DFT-r2SCAN predicts that a (201)-oriented surface of orthorhombic Ni₃O₄ (Cmmm, no. 65) has a COOH adsorption energy using the regularized-restored SCAN (r²SCAN) functional of -2.70 eV, a HCOO adsorption energy using the regularized-restored SCAN (r²SCAN) functional of -0.98 eV and an adsorption energy of COOH relative to that of HCOO at the r²SCAN level of -1.724 eV. DFT-r2SCAN predicts that a (111̄)-oriented surface of monoclinic SrAu₁₁Ga (C2/m, no. 12) (slab: large) has a COOH adsorption energy using the regularized-restored SCAN (r²SCAN) functional of -1.23 eV, a HCOO adsorption energy using the regularized-restored SCAN (r²SCAN) functional of -2.15 eV and an adsorption energy of COOH relative to that of HCOO at the r²SCAN level of 0.915 eV. DFT-r2SCAN predicts that a (001)-oriented surface of tetragonal Nd₂MgNi₂ (P4/mbm, no. 127) (slab: large) has a COOH adsorption energy using the regularized-restored SCAN (r²SCAN) functional of -2.88 eV, a HCOO adsorption energy using the regularized-restored SCAN (r²SCAN) functional of -4.21 eV and an adsorption energy of COOH relative to that of HCOO at the r²SCAN level of 1.326 eV. DFT-r2SCAN gives a (100)-oriented surface of cubic NiSbSe (P2₁3, no. 198) a COOH adsorption energy using the regularized-restored SCAN (r²SCAN) functional of -0.51 eV, a HCOO adsorption energy using the regularized-restored SCAN (r²SCAN) functional of -0.92 eV and an adsorption energy of COOH relative to that of HCOO at the r²SCAN level of 0.409 eV. DFT-r2SCAN predicts that the (112) surface of Fe3Co4Al (P4/mmm) (slab: large) has a COOH adsorption energy using the regularized-restored SCAN (r²SCAN) functional of -1.71 eV, a HCOO adsorption energy using the regularized-restored SCAN (r²SCAN) functional of -2.06 eV and an adsorption energy of COOH relative to that of HCOO at the r²SCAN level of 0.345 eV. DFT-r2SCAN predicts that a (001)-oriented surface of tetragonal Fe₄CoSiB₂ (I4/mcm, no. 140) has a COOH adsorption energy using the regularized-restored SCAN (r²SCAN) functional of -1.38 eV, a HCOO adsorption energy using the regularized-restored SCAN (r²SCAN) functional of -2.11 eV and an adsorption energy of COOH relative to that of HCOO at the r²SCAN level of 0.724 eV. DFT-r2SCAN gives a (0001)-oriented surface of mitrofanovite Pt₃Te₄ a COOH adsorption energy using the regularized-restored SCAN (r²SCAN) functional of 0.21 eV. DFT-r2SCAN predicts that tetragonal SrAu₅In (I4̄m2, no. 119) has a COOH adsorption energy using the regularized-restored SCAN (r²SCAN) functional of -1.36 eV, a HCOO adsorption energy using the regularized-restored SCAN (r²SCAN) functional of -2.42 eV and an adsorption energy of COOH relative to that of HCOO at the r²SCAN level of 1.065 eV.